Simulation summary

## Ag2Be9S10 (P-4m2), temperature: 300
Boltzmann equation in PET-MAD, on a structure that the potential relaxed and DFT didn't results
average phonon thermal conductivity at 300 K from Boltzmann transport with an ML potential: 7.43 W/m-K
lattice thermal conductivity along the most conductive direction at 300 K from the Boltzmann transport equation with a machine-learned potential: 10.31 W/m-K
Boltzmann-transport lattice thermal conductivity κ_l along the poorest-conducting direction at 300 K from a machine-learned force field: 1.66 W/m-K
lattice thermal conductivity anisotropy ratio κ_max/κ_min at 300 K (BTE, machine-learned potential): 6.21
MLIP-BTE average κ_lat at 300 K with no isotope scattering: 7.62 W/m-K
MLIP-predicted mean relative line width of the phonon modes at 300 K from the Peierls-Boltzmann equation: 2.25 %

## ZnB2Se4 (I-42m)
r²SCAN+rVV10 results
net magnetic moment μ: 0.00 μB per atom

## LiGe (P4/mmm)
r²SCAN, for the best-conducting or the mean polarisation results
ħω_p of the lowest plasmon (most conductive polarisation or polarisation average): 15.24 eV

## LiNb(BO3)2 (R-3)
r²SCANh results
high-frequency dielectric constant: 3.66
frequency of the lowest Γ-point optical mode: 153 cm^-1
highest phonon frequency at Γ with the non-analytical term correction: 1433 cm^-1